Calculated properties

[DFT-r2SCAN] silicon-I, Sb(Si)–Se(Si), in the q = +1 charge state (remark: such values missed their lab check; one k-point can split like atoms by about 0.3 eV; the frozen core may make Si's shifts 10 to 20% too large): initial-state Si 2p core-level binding-energy shift relative to the perfect crystal, averaged over 3 atoms 2.7 Å from the defect center = 1.04 eV, initial-state Si 2p core-level binding-energy shift relative to the perfect crystal, averaged over 3 atoms 3.7 Å from the defect center = 0.32 eV, initial-state Si 2p core-level binding-energy shift relative to the perfect crystal, averaged over 5 atoms 3.9 Å from the defect center = 0.41 eV, initial-state Si 2p core-level binding-energy shift relative to the perfect crystal, averaged over 3 atoms 4.3 Å from the defect center = 0.28 eV, initial-state Si 2p core-level binding-energy shift relative to the perfect crystal, averaged over 3 atoms 4.9 Å from the defect center = 0.27 eV